Crystal	Space group	System	Theory	Computed VBM–CBM gap [eV]	observed
hexagonal BaCu	P6₃/mmc, #194	-	optB88-vdW	0.00	-
orthorhombic ordered Rb₀.₇₅K₀.₂₅I	Cmmm, #65	-	r2SCAN+D3(BJ)-ATM	4.53	-
tetragonal In₂GaAlAs₄	P4̄m2, #115	-	SCAN0	1.93	-
orthorhombic indium(II) selenide (InSe)	Pnnm, #58	-	evGW0@PBEsol	1.66	InSe (γ (InSe-I)): band gap 1.27 eV (298 K)
tetragonal RbNa₂TaSe₄	I4̄2m, #121	-	HSE06	2.90	-
rhombohedral InGa₄P₃As₂	R3m, #160	+0.5% uniaxial strain along [11-20]	HSE06	1.56	-
cubic aluminium monotelluride (AlTe)	Fm3̄m, #225	+0.75% uniaxial strain along [001]	LDA	0.00	-
tetragonal YVS₄	I4₁/a, #88	-	HSE06	1.34	-
hexagonal InGaBP₃	P6₃mc, #186	-	HSE12	0.94	-
Be2Hg4Te5Se	Cm	-	HSE06	0.92	-
trigonal Al₂B₆N₅P₃	P3m1, #156	-	HSE06	0.85	-
orthorhombic SiH₃I	Pmn2₁, #31	-	GLLB-SC	6.38	-